Computed values

cubic cobalt sulfarsenide (CoAsS) (No. 198) was studied in HSE06 hybrid DFT, where its formation energy equals -0.50 eV per atom. A two-dimensional crystal of trigonal chromium sulfide chloride (CrSCl) (No. 156) (3-layer slab) was studied in HISS, where its magnetic moment equals 1.00 μB per atom.